Computed values

DFT-HSE06 predicts that cesium metatitanate (space group Cmce, #64) has a calculated band-gap energy of 5.6 eV.
G0W0@r²SCAN (with r²SCAN's spin-orbit coupling added) gives Ba4Sb2O (space group I4mm, #107) a calculated spin-orbit-corrected G0W0 minimum direct gap of 1.38 eV and a calculated Eg,dir − Eg (G0W0+SOC) of 0.00 eV.
G0W0 with spin-orbit coupling gives CsGa3 (space group I-4m2, #119) a calculated band-gap energy of 0.5 eV.
r²SCAN+rVV10 predicts that AcBrCl2 (space group Cmcm, #63) has a calculated band-gap energy of 4.6 eV.
optB86b-vdW gives PbZrCl2 (space group P-6m2, #187) a ΔEf of -1.3 eV per atom.
DFT-r2SCAN gives Y2AuIn (space group Fm-3m, #225) a calculated band-gap energy of 0.0 eV.
DFT-r2SCAN gives LiAgNb2O6 (space group R3) a volume of 12 A^3/atom.
DFT-r2SCAN predicts that LuCuZnIn (space group F-43m, #216) has a volume of 18 A^3/atom.